First-principles data

Formula, Symmetry, System, Theory, Remark, Result
Al3InN4, P-43m, at 3 GPa, PET-MAD-S 1.6 (machine-learned potential), without LO-TO splitting, highest optical phonon frequency at Γ 716 cm^-1
W2Mo2Se7Te, P3m1, -4.5% biaxial strain in the (0001) plane, PBE+D3(BJ), -, lattice constant a 3.156 Å; lattice constant c 26.27 Å; density ρ 9.086 g cm⁻³; average nearest-neighbor distance ⟨dNN⟩ 2.525 Å; shortest center-to-vertex distance in the Mo coordination polyhedron 2.497 Å; longest Mo–X distance (X = first-shell neighbor) 2.689 Å
NbPtAl2, I-4m2, -, LDA (VWN), -, "near-Fermi-level density of states (DOS, window half-width ≈ 0.2 eV) 0.773 states/eV per atom; average Fermi velocity 3.283 10⁵ m/s"
In2Ga3AsN4, P1, "+2.4% uniaxial strain along [001], other dimensions held", r²SCAN, -, conduction-band effective mass 0.06 mₑ
Ti5NbO10, Amm2, -, GGA-PBEsol, -, "near-Fermi-level density of states (DOS, window half-width ≈ 0.4 eV) 0.549 states/eV per atom"
Mg2ZrSiO6, Pmm2, -, HSEsol, -, calculated band gap 3.90 eV
ZrTiS4, P-3m1, +5.4% shear strain between [0001] and [1-100], PBEsol+U, doubtful: the gap is so narrow that the bands may be crossed or inverted, "calculated direct gap Eg,dir 0.440 eV"
SnSSe, P-3m1, +1.5% biaxial strain in the (0001) plane, PET-MAD-S 1.6+D3(BJ) (machine-learned potential), -, minimum optical phonon frequency ω_min at the Γ point (imaginary modes negative) 26.65 cm^-1
AlB5P6, Amm2, -, GGA-PBEsol, -, "near-Fermi-level density of states (DOS, window half-width ≈ 0.4 eV) 0.066 states/eV per atom"
Sn2PtS5Se, P3m1, -1% uniaxial strain along [0001], PBE+D3(BJ), -, mean transverse normal strain 0.118 %
titania (TiO2), P3121, +1.5% uniaxial strain along [0001], GGA-PBE, -, mean transverse normal strain -0.646 %
tungsten disulphide (WS2), -, two-dimensional crystal, GGA-PBE, -, electron affinity χ 3.88 eV